Calculated properties

MS1 run on CdLi4N2 (R-3m, No. 166) finished: formation energy from the elements = -0.3 eV atom⁻¹